DFT results

formula, symmetry, system, method, result
N₂Sn₂Zr₃, #166, (0001) facet, the study of adsorption in HSE06+D4 (starting from r2SCAN's structures), H adsorption energy (HSE06+D4) -0.06 eV; ΔE_ads(OH) at the HSE06-D4 level 0.11 eV; difference in adsorption energies (H minus OH) at the HSE06-D4 level -0.17 eV
C₄NbTi₃, #221, (100) facet, the study of adsorption in HSE06+D4 (starting from r2SCAN's structures), H adsorption energy (HSE06+D4) -0.42 eV